Formula & Space group & Case & Theory & Remark & Calculated minimum direct energy gap [eV] & experimental value \\
\hline
lithium metastannate & Cmc21 & (100) slab, d_slab = 15.1 Å & HSE06@PBE & - & 3.846 & - \\
NiAs-type barium monoxide & - & (10-10) slab, d_slab = 6.5 Å & HISS & - & 2.393 & bulk BaO (NaCl type, Fm-3m): smallest direct gap 3.98 eV (single crystal, 2 K, direct gap at X point) \\
Zr2Sc2O7 & C2/m & (110) slab, d_slab = 10.6 Å & mTASK & doubtful: the cells may differ in a second way, such as a distortion that only some of them made, so their differences needn't come from the stated change & 5.627 & - \\
ordered NaCl0.8Br0.2 & C2/m & (010) slab, d_slab = 6.0 Å & HISS & - & 5.564 & - \\
SnHf3Se8 & P2/m & - & HISS & - & 1.154 & - \\
ordered K2Mg0.5Cd0.5Sn & P-6m2 & (11-20) slab, d_slab = 10.4 Å & PBEsol & - & 0.176 & - \\
ordered Mg0.5Hg0.5Te & P3m1 & - & HSE06 & - & 0.997 & - \\
Bi2Co2TaSc & Pmn21 & (100) slab, d_slab = 4.3 Å & HISS+SOC & - & 0.821 & - \\
Li2KAs & Pmmn & - & PBEsol & - & 0.727 & - \\
lithium tungsten oxide(IV) & - & (100) slab, d_slab = 9.8 Å & HSE06 & - & 5.343 & - \\
PtSe2Br2 & C2/m & freestanding sheet, 1-layer & LDA & - & 0.991 & - \\
Sn4CdTe5 & I4/mmm & (100) slab, d_slab = 8.8 Å & HSE06 & - & 0.952 & - \\